[BEEF-vdW] monoclinic TiS3 (titanium trisulfide) in P21/m, #11, Hf dopant on a Ti site, 1 in 8: substitution energy E_sub = -0.84 eV
[DFT (PBEsol)] Ca2Pt2In in C2/c, (010) surface, 5.6 Å film: density of states within about 0.2 eV of the Fermi energy = 0.434 states/eV per atom